Formula, Symmetry, Functional, Offset of the lowest direct gap above the band gap calculated with DD-RSH-CAM [eV]
NaLuMgSe3, R3m, DD-RSH-CAM with spin-orbit coupling, 0.59
BeAl2S4, Pnma, DD-RSH-CAM, 0.00